With r2SCAN, we obtain for Mg at the coincidence-lattice interface between Cu(111) and Si-terminated 3C-SiC(111) (substitutional at the Cu site under greatest compression, 0.72 nm² per solute, 13:9 supercell matching, rotation 13.9°, in-plane strain in SiC of -1.4% and -1.4%) (remark: not checked against measurements; an idealized interface, with no sites tried inside the SiC) a segregation energy from a substitutional site in bulk Cu (negative if bound) of 0.05 eV.

Calculations on the reaction SiH2Cl* → SiH2* + Cl* (decomposition of an adsorbed fragment; the group's Cl moves to a surface Si atom that is three or more bonds from its site, and its Si atom bonds to a surface Ge atom that is two bonds from its site) at the two atoms of one dimer (Si-SiH2Cl and Si-Cl) on otherwise clean Si0.5Ge0.5(001)(2×1) of an unrelaxed epilayer lattice-locked to silicon, −2.0% biaxial strain (periodic surface cell, 2.36 nm²) with r2SCAN+rVV10 (remark: a state with two lone dangling bonds may have a lower, spin-polarized form; one random arrangement of the alloy; the reference surface relaxed to a lower form) yield a length of the new Cl-Si bond in the product of 2.08 Å and a length of the new Si-Ge bond in the product of 2.46 Å.